compound & system & functional & remark & site spin magnetisation (Voronoi-cell integration) [electrons] \\
\hline
diamond cubic elemental silicon & pair made of a substitutional Pt atom and an O interstitial (Pt$_{Si}$–O$_{i}$), charge +1, spin 1/2, about Cs symmetry, nucleus: Si with 1 Pt at 2.33 Å and 3 Si at 2.35 to 2.37 Å, 2.33 Å from the atom with the most spin & PBEsol on HSE06 geometries & probably depends on the cell's size & 0.083 \\